First-principles data

At the r2SCAN+rVV10 level, a free-standing (101) film of 4 cation layers cut from polar orthorhombic (Pca21) ZrO2 (polar axis c, bare) (remark: not checked against measurements; includes the effect of the field from its faces' net charge) shows a surface excess energy per unit area relative to the parent crystal, averaged over both sides of 1.969 J/m^2 and an excess energy over the monoclinic bulk crystal (space group P21/c) of 1174.0 meV per cation.
At the one-shot HSE06 on r2SCAN+rVV10 orbitals and geometries level, a rhombohedral HfO2 (111) slab model (space group R3, No. 146, 5 cation layers, no substrate) (indexed on a 5.1 × 5.1 × 5.1 Å cell, at -1.5% biaxial strain, bare, faces named by its polarization as cut) (remark: not checked against measurements; the film left that phase as it relaxed, and what it became depends on the search) shows a (E_slab − N·E_bulk)/(2A), with E_bulk at the same strain as the slab of 0.816 J/m^2 and an energy relative to the unstrained bulk monoclinic (P21/c) phase of 451.7 meV per cation.
At the HSE06 on r2SCAN+rVV10 geometries level, a free-standing (111) slab of polar orthorhombic (Pca21) Hf0.5Zr0.5O2 with 3 cation layers (polar axis c, Hf and Zr in alternate planes, in-plane lattice relaxed, with areas as cut, bare) (remark: not checked against measurements; includes the effect of the field from its faces' net charge) shows a surface excess energy per unit area relative to the parent crystal, averaged over both sides of 1.165 J/m^2 and an excess energy over the monoclinic bulk crystal (space group P21/c) of 616.4 meV per cation.